Calculated properties

formation of [GaCl2(H2O)4]⁺ from [GaCl(H2O)5]²⁺ and Cl⁻ in water with loss of H2O by ωB97M-V/SMD//B3LYP-D4 with 12 explicit outer waters (remark: this method missed its lab check; the method's mean absolute error on like measurements is 1.8 log units) → log10 of the association constant at 25 °C 0.3, standard Gibbs free energy change for the reaction at 25 °C -1.6 kJ mol⁻¹
rutile TiO2 supercell (16 formula units) with 1 Mg substituting for Ti and 2 F for O, lowest-energy configuration found, zero stress, space group C2/m, axes of the ideal rutile cell with a ≤ b by DFT (LDA) (remark: not checked against measurements; functionals disagree on whether it's polar; the soft mode is very sensitive to the pseudopotentials; undoped rutile TiO2 comes out much too soft; includes local shifts around the defects) → point-charge polarization with formal ionic charges 0.0 μC cm⁻²
Hf-doped InGaZnO4 (R3m, 6.25% of Zn sites, 7.7×10²⁰ cm⁻³), crystal with Ga and Zn in separate layers, periodic array of neutral dopants, at the undoped r2SCAN lattice, site symmetry 3m by DFT-r2SCAN (remark: not checked against measurements) → mean Hf nearest-neighbour bond length 1.970 angstrom, smallest interatomic separation between Hf and its nearest neighbors (NN) 1.970 angstrom, longest Hf nearest-neighbor bond length 1.971 angstrom, Hf off-center displacement 0.04 angstrom, mean undoped-host bond length at the substitution site 1.987 angstrom
interstitial hydrogen near the interface between amorphous HfO2 and the underlying amorphous In3GaZn2O8, amorphous HfO2 layer, 6.2 Å away from interface 2, bonded to 1 oxygen when the charge is +1 and to 3 hafnium when it is -1 by DFT-r2SCAN (remark: one site in one model; shallow levels aren't counted) → stable charge state across the a-In3GaZn2O8 band gap 1 e
ZnO:Mg (66.7 cat%), layered hexagonal structure with the layers fixed flat, epitaxially strained to the (0001) plane of the wurtzite phase at 0% biaxial strain, single Mg32Zn16O48 SQS by DFT (LDA) (remark: not checked against measurements) → relative energy (wurtzite film = 0) 135.3 meV per formula unit
B-Ta2O5 (C2/c), tantalum-site molybdenum (MoTa) by DFT-HSE06 → max. stable charge state q 1 e
aqueous half-reaction [SnF3(OH)(H2O)2] + 2 e⁻ ⇌ [SnF3(OH)]²⁻ + 2 H2O by LC-ωPBE-D3(BJ)/SMD//B3LYP-D4 with no outer waters and a literature proton hydration energy (remark: the same calculation in ωB97M-V/SMD missed its lab check; the method's mean absolute error on like measurements is 0.44 V) → E°_red (vs. SHE) -0.44 V
bare W(110) slab, reaction AlEt3 → AlEt2* + Et* (AlEt3 = triethylaluminium) at a full inhibitor layer of aniline (bound by aniline → C6H6N* + ½ H2; 2.0 per nm²), less one molecule per cell,, supercell area 1.48 nm², p_gas = 10 Pa by transition-state theory on optB88-vdW//r2SCAN+rVV10 (remark: not checked against measurements; an unconfirmed saddle; with estimated vibrations) → log10 of the site-normalised net rate (s⁻¹) at 150 °C, parallel reactions not considered 4.4, log10 of the site-normalised net rate (s⁻¹) at 250 °C, parallel reactions not considered 4.3, log10 of the site-normalised net rate (s⁻¹) at 350 °C, parallel reactions not considered 4.1